We ran r²SCAN+SOC on holes in CdZn3Se4 (P-43m) and found that its Seebeck coefficient at 300 K (doping 1e+18 per cm³) is 513 μV/K, its Seebeck coefficient at 300 K (doping 1e+19 per cm³) is 318 μV/K, its Seebeck coefficient at 300 K (doping 1e+20 per cm³) is 142 μV/K and its Seebeck coefficient at 300 K (doping 1e+21 per cm³) is 48 μV/K.